First-principles data

When a two-dimensional (2D) nanosheet of BiSbSe$_3$ (space group #160) (2 layers) is calculated with r²SCAN (remark: doubtful), the electron affinity χ is 4.88 eV. When the (110) facet of chalcopyrite cadmium germanium diarsenide (8.4 Å film) is calculated with LDA, the electron affinity χ is 4.65 eV. We ran GGA-PBEsol on the (010) surface of GaAl2Sb3 (space group Imm2) (19.6 Å film) and found that its electron affinity χ is 4.13 eV. We ran GGA-PBE on the (11$\bar{2}$0) facet of ordered CdS$_{0.6}$Se$_{0.2}$Te$_{0.2}$ (space group #160) (8.5 Å film) and found that its electron affinity χ is 3.87 eV. When a two-dimensional (2D) nanosheet of SnZnSe$_2$ (space group #160) (2 layers) is calculated with PBEsol+D3 (remark: doubtful), the electron affinity χ is 3.96 eV. We ran PBE+D3(BJ) on the (11$\bar{2}$0) facet of bismuth antimonide (space group #160) (8.8 Å film) and found that its electron affinity χ is 4.16 eV. When a two-dimensional (2D) nanosheet of ordered Hf$_{0.5}$Ti$_{0.5}$SSe (space group #10) (2 layers) is calculated with r2SCAN+D3(BJ), the electron affinity χ is 5.53 eV. We ran GGA-PBE on the (100) facet of GeSi$_5$ (space group #44) (5.8 Å film, hydrogen-capped) and found that its electron affinity χ is 3.34 eV. When the (100) surface of Al3P2As (space group I-4m2) (7.9 Å film) is calculated with GGA-PBEsol, the electron affinity χ is 4.38 eV. Measurements on CuSbS2 (Pnma) find an electron affinity of 3.43 eV (XPS). We ran GGA-PBEsol on the (100) facet of chalcostibite copper antimony disulphide (6.0 Å film) and found that its electron affinity χ is 4.76 eV. When the (11$\bar{2}$0) facet of Ga$_2$AlAs$_3$ (space group #156) (8.1 Å film) is calculated with HSE06@PBE, the electron affinity χ is 3.76 eV. We ran PBE+D3 on the (11$\bar{2}$0) facet of ordered In$_{0.5}$Al$_{0.5}$P$_{0.5}$As$_{0.5}$ (space group #156) (8.1 Å film) and found that its electron affinity χ is 3.91 eV. Experimentally, In2O3 (Ia-3) has an electron affinity of 4.5 eV. We ran GGA-PBE on the (0001) facet of corundum-type diindium trioxide (4.9 Å film) and found that its electron affinity χ is 4.48 eV. When Al$_\text{Ga}^{×}$ (next to 1 Al and 3 Se) in a sheet of ordered Al$_{0.625}$Ga$_{0.375}$Te$_{0.5}$Se$_{0.5}$ (32-atom cell) is calculated with GGA-PBEsol, the electron affinity χ is 3.85 eV. We ran GGA-PBEsol on the (010) surface of Ga3Al2P4As (space group Cm) (5.8 Å film) and found that its electron affinity χ is 5.12 eV. Experiment gives ZrO2 (phase not stated) an electron affinity of 2.4 eV. We ran PW91 on the (100) facet of tetragonal zirconium(IV) oxide (3.6 Å film) and found that its electron affinity χ is 2.55 eV. When a sheet of PbCdI4 (space group P2/m) (1 layer) is calculated with PBE+D3(BJ), the electron affinity χ is 3.83 eV. Measurements on SiO2 (amorphous) find an electron affinity of 0.9 eV (300 K, approximate). We ran r²SCAN on the (0001) facet of alpha-quartz silicon(IV) oxide (9.2 Å film) and found that its electron affinity χ is 4.56 eV. We ran rev-vdW-DF2 on the (100) surface of InGaS2 (space group Pmn21) (7.5 Å film) and found that its electron affinity χ is 4.55 eV. In experiments on Al2O3 (phase not stated), the electron affinity is 1.35 eV. We ran r²SCAN on the (0001) facet of aluminum(III) oxide (space group #152) (8.3 Å film) and found that its electron affinity χ is 3.12 eV. We ran HSE on the (11-20) surface of BP (space group R-3m) (8.1 Å film) and found that its electron affinity χ is 4.80 eV. When a two-dimensional (2D) nanosheet of palladium thiophosphate (space group #164) (2 layers) is calculated with PBE+D3(BJ), the electron affinity χ is 4.68 eV. We ran GGA-PBEsol on the (10$\bar{1}$1) facet of ordered Ge$_{0.75}$Si$_{0.25}$ (space group #166) (6.8 Å film, hydrogen-capped) and found that its electron affinity χ is 3.53 eV. When the (010) facet of ordered In$_{0.6}$Ga$_{0.4}$P$_{0.6}$As$_{0.4}$ (space group #44) (8.1 Å film) is calculated with PBE0, the electron affinity χ is 3.45 eV. We ran LDA on a sheet of B2CSe (space group R3m) (4 layers) and found that its electron affinity χ is 4.02 eV. We ran LDA on the (001) facet of baddeleyite-type NbNO (5.1 Å film) and found that its electron affinity χ is 5.51 eV. When a two-dimensional (2D) nanosheet of ordered W$_{0.5}$Mo$_{0.5}$S$_2$ (space group #6) (3 layers) is calculated with HSE06@PBE (remark: doubtful), the electron affinity χ is 3.89 eV. When the (10$\bar{1}$0) facet of ordered Cd$_{0.5}$Mg$_{0.5}$O (space group #166) (3.6 Å film) is calculated with r²SCAN, the electron affinity χ is 4.18 eV. When HfO2 (phase not stated) is measured, the electron affinity is 2.7 eV. We ran LDA on a two-dimensional (2D) nanosheet of hafnium(IV) oxide (space group #164) (3 layers) and found that its electron affinity χ is 3.55 eV. We ran r2SCAN+D4 on a two-dimensional (2D) nanosheet of diantimony trisulfide (space group #166) (3 layers) and found that its electron affinity χ is 5.03 eV. We ran SCAN on the (001) surface of AgReO4 (space group I41/a) (5.7 Å film) and found that its electron affinity χ is 5.15 eV. When the (010) surface of CaZn3O4 (space group Amm2) (11.8 Å film) is calculated with rSCAN, the electron affinity χ is 3.83 eV.